First-principles data

formula, system, theory, remark, result
anatase TiO2 with 1 Sc for Ti and 1 Sb for Ti in 8 formula units, "lowest arrangement found, stress-free, space group Cm", PBEsol, not checked against measurements, "lowest zone-center optical phonon frequency of the 24-atom cell without LO-TO splitting 21 cm⁻¹; highest Γ-point optical phonon frequency (24-atom cell, without LO-TO splitting) 817 cm⁻¹"
amorphous Ga-Zn-O with Ga:Zn = 1:1, "O atom (bonded to 2 Ga; 2.80 Å from the defect) at an O vacancy holding one H (charge -1; as H on metal; the missing O was bonded to 1 Ga and 3 Zn; nearest metals Ga at 1.5 Å, Zn at 1.7 Å, Zn at 1.8 Å, Zn at 2.0 Å and Ga at 3.3 Å)", HSE06 on r2SCAN geometries, "such values missed their lab check; a learned potential made the glass; metals trap two of the electrons, and in HSE06 such forms are almost never as stable as charge +1; the sign means little, as η is near 1", oxygen-17 quadrupolar coupling C_Q 4.39 MHz